| compound | space group | case | theory | remark | result |
|---|---|---|---|---|---|
| α-Al2O3 | R-3c | Ga on Al's site next to interstitial H, charge +1 | r2SCAN | - | Bader charge of O (one atom 0.9 Å from the defect's centre) -1.54 e; Bader charge of O (one atom 1.8 Å from the defect's centre) -1.60 e; Bader charge of Al (one atom 2.0 Å from the defect's centre) 2.52 e; Bader charge of Al (one atom 2.1 Å from the defect's centre) 2.52 e; Bader charge of O (one atom 2.2 Å from the defect's centre) -1.56 e; Bader charge of O (one atom 2.3 Å from the defect's centre) -1.61 e |
| α-cristobalite SiO2(101) with 4.9 single silanols per nm² | - | surface O atom (bonded to Si, and to Si of the adsorbate; 0.1 Å above the adsorbate-free surface's top heavy atom) beside the adsorbed product of the step O-SiH(NMe2)2* + H2O → O-SiH(NMe2)(OH)* + HNMe2 (earlier: SiH(NMe2)3 binds at O-H and loses NMe2 as HNMe2), coverage 0.61 per nm² | r2SCAN on r2SCAN+rVV10 geometries | the product may have lower forms | Bader charge of O (ground state) -1.63 e; Bader charge of O (with the core hole, counting its charge) -0.91 e |
| amorphous HfO2 with 6.7 OH per nm² | - | O atom (bonded to C) of intact adsorbed CO, coverage 0.84 per nm² | r2SCAN on r2SCAN+rVV10 geometries | one small patch, and a learned potential made the glass | Bader charge of O (ground state) -1.15 e |